When the water-solvated [Ge(C₉H₆NO)(OH)₃] complex (trigonal bipyramidal, singlet, ligand bound by 1 phenolic O and 1 ring N; ligand, in any protonation state: 8-hydroxyquinolinate) is calculated with ωB97M-V/SMD//B3LYP-D4 with 12 explicit outer waters, the total intrinsic atomic orbital (IAO) charge on the outer waters is -0.07 e. We ran ωB97M-V/SMD//B3LYP-D4 on aqueous Ge-O scission with HF as the etching species (Ge(OH)₃-OGe(OH)₃ cluster for GeO₂) (2 additional explicit water molecules, 1 M etchant, associative mechanism) (remark: this method missed its lab check; the vibrations don't confirm a saddle) and found that its G(TS3, Ge-O breaking) − ΣG(isolated reactants) at 25 °C is 20.2 kJ mol⁻¹. We ran r2SCAN on a Ga atom (bonded to 5 O; 3.30 Å from the defect) at interstitial H (charge +1; as a hydroxyl; nearest metals Ga at 2.4 Å, Zn at 2.5 Å, In at 2.9 Å, Zn at 3.0 Å and Ga at 3.3 Å) in amorphous InGaZnO4 (cooled at 3 K/ps) (remark: such values missed their lab check; a learned potential made the glass) and found that its ⁷¹Ga QCC (C_Q) is 17.2 MHz and its ηQ is 0.73. We ran r2SCAN+rVV10 on charge-compensated Al-doped tetragonal Hf₀.₂₅Zr₀.₇₅O₂ (P42/nmc) with Al on 12.5% of cation sites and vacancies on 3.12% of O sites (zero stress, one Zr₂₁Hf₇Al₄O₆₂ special quasirandom structure (SQS)) (remark: the tetragonal cell is distorted, and is tetragonal only on average) and found that its average dynamical charge of Al, Born (transverse) is 3.18 e, its average dynamical charge of Zr, Born (transverse) is 5.27 e, its average dynamical charge of Hf, Born (transverse) is 5.17 e and its average dynamical charge of O, Born (transverse) is -2.57 e. When Rh(C₂H₄)₂(acac)* on Rh(111) with 15.9 pre-adsorbed Zn* per nm² (1.57 nm² cell, acac: acetylacetonate) is calculated with r2SCAN+rVV10//rev-vdW-DF2 (remark: the same calculation in rev-vdW-DF2 missed its lab check on clean surfaces; it may split as it lands; the slab's lower magnetic state isn't used; it binds differently on the clean surface), the adsorption energy relative to that on the clean surface (positive = destabilized) is 2.11 eV. We ran r2SCAN on cleavage through a sheet of Pd on Cu sites in the (100) plane of copper (Fm-3m, No. 225) (Pd coverage 3.92 atoms nm⁻² or 1 per 4 primitive 1×1 cells, no net cell charge, cleavage through a 1.79 Å interlayer gap) and found that its energy per unit area to pull the two half-crystals rigidly apart by 0.25 Å is 0.268 J m-2, its energy per unit area to pull the two half-crystals rigidly apart by 0.45 Å is 0.692 J m-2, its energy per unit area to pull the two half-crystals rigidly apart by 0.55 Å is 0.927 J m-2, its energy per unit area to pull the two half-crystals rigidly apart by 0.65 Å is 1.162 J m-2, its energy per unit area to pull the two half-crystals rigidly apart by 0.9 Å is 1.713 J m-2 and its energy per unit area to pull the two half-crystals rigidly apart by 1.4 Å is 2.524 J m-2. When the aqueous equilibrium [WO3(C6H4O2)(H2O)]²⁻ + C6H6O2 ⇌ [WO2(C6H4O2)2]²⁻ + 2 H2O (ligand, in any protonation state: catecholate) is calculated with PBE0-D3(BJ)/SMD//B3LYP-D4 with 12 explicit outer waters (remark: not checked against measurements, and ωB97M-V/SMD's mean absolute error on binding constants is 2.5 log units), the log_10 K (25 °C) is 4.7. We ran binary-encounter-Bethe (BEB) theory on G0W0 levels//ωB97X-D3(BJ) on gaseous BMe3(SMe2) (name: (dimethyl sulfide)trimethylboron) (remark: not checked against measurements) and found that its electron impact energy at maximum σ_ion is 68 eV. When B on Mg's site next to a vacancy of O in MgO (Fm-3m) (charge +2, Cs symmetry, local vibrational mode: the 2nd highest of 4) is calculated with RPBE at r2SCAN's lattice (remark: its lab check passed, but had no case like this), the vibrational frequency in the harmonic approximation is 1114 1/cm. When the Pᵢ defect in gallium phosphide (total spin moment of 1 μB in the 0 charge state and 0 μB in the -1 charge state) is calculated with HSE06, the (0/−1) charge transition level above the VBM is 1.26 eV and the (0/−1) charge transition level below the CBM is 0.99 eV. We ran HSE06-D3(BJ)//r2SCAN+rVV10 with a CCSD(T) cluster correction on the etch step (*Si)(*SiH)2SiBr + H2O(g) → (*Si)(*SiH)SiBr(OH) + *SiH2 (H2O breaking the Si-Si chain bond) on H-terminated Si(110) (one H per surface Si atom) (supercell cross-section 1.25 nm²) (remark: not checked against measurements) and found that its ΔE_ads prior to reaction (< 0 when bound) is -0.16 eV and its ΔE (separated reactants → product) is 0.71 eV. We ran DD-PBE0 on interstitial H in amorphous In-Ga-Sn-Zn oxide (In:Ga:Sn:Zn = 2:1:1:2) (mean over sites) (remark: a learned potential made the glass; not checked against measurements; in r2SCAN it would probably ionise first at some sites) and found that its Ea,min of a single metal-to-metal H hop, q = -1 is 0.98 eV. We ran HSE06 on a Ga dangling bond (backed by two As and one O) with Si in place of the Ga near the interface of Al2O3 on Ga-terminated GaAs(001) (0.7 Å into the GaAs from interface 1, the upper cation-terminated (001) face of GaAs against Al2O3) (remark: one site in one model; the defect moves or rebonds away from this site) and found that its total spin magnetization in charge state +2 is 0.00 μB, its shortest bond distance from the Si atom, to a neighbouring O, charge state +2 is 1.585 angstrom and its IAO partial charge on Si (charge state +2) is 0.96 e. When the F_O-V_Zr complex in zirconium silicate (I4₁/amd, No. 141) (charge 0, spin 1/2, about C1 symmetry, nucleus: O with 1 Si at 1.63 Å and 2 Zr at 2.13 to 2.29 Å, 2.84 Å from the atom with the most spin) is calculated with PBEsol on HSE06 geometries (remark: this charge is never the stable one; the sign means little, as η is near 1), the ¹⁷O quadrupolar coupling constant CQ is 2.49 MHz. When Al(CH₃)₂Cl* → Al(CH₃)₂* + Cl* on Al/Ir-terminated IrAl(110) with 2.9 preadsorbed CH₂CHCH₂ per nm² (cell cross-section 1.02 nm^2) is calculated with rev-vdW-DF2 (remark: this method missed its lab check on clean surfaces' barriers; the layer rearranges into a higher form than its reference, and a lower one may exist; the clean surface's value is doubtful), the ΔΔE_TS (covered − clean, each vs. gas phase) is 0.91 eV. We ran PBE0-D3(BJ)//ωB97X-D3(BJ) on the gas-phase dissociative ionization e⁻ + La(NH2)(OiPr)2 → La(OiPr)2⁺ + NH2 + 2 e⁻ (remark: not checked against measurements) and found that its Eth (thermochemical, 0 K) is 8.41 eV. We ran r2SCAN on the Os_Si defect in rhodium silicide (Pnma, No. 62) and found that its q_Bader(Os) is -0.39 e, its Os site moment, m(Os) is 0 μB, its V_rel is 5.0 Å³, its shortest osmium-silicon distance is 2.44 angstrom and its shortest osmium-rhodium distance is 2.50 angstrom. When aqueous Si-O scission with H₃PO₄ as the etching species (SiF₃-OSiH₃ cluster for SiO₂) (4 additional explicit water molecules, 1 M etchant, associative mechanism) is calculated with ωB97M-V/SMD//B3LYP-D4 (remark: this method missed its lab check), the electronic energy of the reactant complex relative to the isolated reactants is -39.5 kJ mol⁻¹, the electronic energy of the Si–O bond-forming first transition state with respect to the separated reactants is -38.2 kJ mol⁻¹, the first-intermediate (adduct) electronic energy relative to the free reactants is -55.2 kJ mol⁻¹, the ΔE‡_elec (separated reactants → TS2, Si–O bond formation) is -35.8 kJ mol⁻¹, the electronic energy of the adduct intermediate IM2 with respect to the separated reactants is -65.8 kJ mol⁻¹ and the electronic energy of TS3 (H transfer) relative to the separated reactants is -52.9 kJ mol⁻¹. We ran r2SCAN on an O atom (bonded to 3 Ga and 1 Zn; to 2 Ga and 1 Zn without the defect; 3.33 Å from the defect) at an O vacancy holding one H (charge +1; as H on metal; the missing O was bonded to 1 In, 1 Ga and 1 Zn; nearest metals Ga at 1.9 Å, In at 2.2 Å, Zn at 2.2 Å, Ga at 3.4 Å and Ga at 3.6 Å) in In-Ga-Zn oxide (amorphous, 1:4:1 metal atomic ratio) (remark: such values missed their lab check; a learned potential made the glass) and found that its nuclear quadrupole coupling constant C_Q of ¹⁷O is -2.75 MHz and its ηQ is 0.45. We ran r2SCAN with semicore states on an In atom (bonded to 5 O at 2.06 to 2.18 Å) in amorphous InGaO_x (In/Ga = 3/1) (melt-quench model no. 8, without defects) (remark: such values missed their lab check, which had only other elements; a learned potential made the glass) and found that its ¹¹⁵In nuclear quadrupole coupling constant (C_Q) is 292 MHz. When a shorted capacitor of wurtzite Al0.67Sc0.33N (0001) between Ti-ended TiN(111) electrodes (8 cation planes thick, ordered alloy with zigzag chains of the rarer cation, rock-salt TiN strained to fit the film, abrupt single-domain model, polarized from bottom to top, with one added N atom in the layer of cation plane 3 from the bottom, one per 55 Å², neutral cell) is calculated with r2SCAN+rVV10 (remark: not checked against measurements; the electrode is strained by up to 5.6%), the distance from the added N to the nearest Sc after relaxation is 2.08 angstrom, the distance from the added N to the nearest N (after relaxation) is 1.48 Å and the distance from the added N to the nearest Al after relaxation is 1.84 angstrom. We ran r2SCAN+rVV10 on a single Nb adatom on Ta(100) and found that its nearest-neighbour distance to Ta at the preferred adsorption site is 2.64 angstrom, its vertical distance above the outermost atom of the clean surface, at the minimum-energy site is 1.51 angstrom, its net Bader charge at the lowest-energy adsorption site is -0.30 e and its magnitude of the Hirshfeld atomic spin population N↑ − N↓ of the adatom at the minimum-energy site is 0.00 μB. When the aqueous cleavage of the Si-O bond of Si(OH)F2-OSiH3 (a cluster model of SiO2) by OH⁻ (1 further explicit water, etchant at 1 mol/L, associative path) is calculated with DLPNO-CCSD(T)/CBS//B3LYP-D4 plus ωB97M-V/SMD solvation (remark: this method missed its lab check; with so few waters the barrier may be far off), the activation free energy at 25 °C (largest rise from the reactants or any earlier minimum) is 68.5 kJ mol⁻¹ and the log₁₀(k_TST/s⁻¹) per bond (25 °C, [etchant] = 1 M) is 0.8. When NH3 adsorbed on Ru(0001) precovered with 13.8 O per nm² (1.02 nm² cell) is calculated with rev-vdW-DF2, the minimum bond length from adsorbed-species nitrogen to surface ruthenium is 2.21 angstrom and the r_max(N–H), adsorbate-internal bonds is 1.03 angstrom.